DFT results

Calculations on one impact of a neutral 15 eV He atom on clean W(100) (incident along the normal, on a line that passes 0.81 Å from W at the top and 1.67 Å from W 1.5 Å below the top, slab at 0 K, at the moment of the greatest force on the projectile) with RPBE on r²SCAN geometries (remark: not checked against measurements; one trajectory, not a mean) yield a potential energy (relative to the slab at rest and the projectile far away) of 9.66 eV.